Simulation summary

Ti3Fe5RuSi3 (Imm2) by PET-OMat-S+D3(BJ) (machine-learned potential) -> heat of formation -0.81 eV atom⁻¹
CdZn4S4Se (#119) by MS-B86bl -> electron effective mass m* 0.16 mₑ
Ag4TeO4S (#198), Pb_Ag (3-fold site), 1 of 16 replaced by r2SCAN+rVV10 -> energy of substitution 0.03 eV
L-Mg2NF, P_N, 1 of 10 replaced by GGA-PBEsol -> energy of substitution 2.37 eV
SrRhO4 (#15) by DFT-LDA -> total magnetic moment per atom 0.28 μB/atom
CrFe3Ir4 (100) surface (#139), 9.3 Å slab by PET-OMat-S (machine-learned potential) -> surface energy per unit area 2.75 J m-2
BaSr2Pd (001) surface (#63), 5.2 Å slab by r2SCAN meta-GGA -> surface energy per unit area 0.39 J m-2
RbBrF (#139) by GGA-PBEsol -> C44 4.20 GPa, ν_VRH 0.325, vL (polycrystal) 2.908 km s⁻¹, polycrystalline shear wave velocity 1.482 km s⁻¹, Debye temperature ΘD from the average sound velocity 166.4 K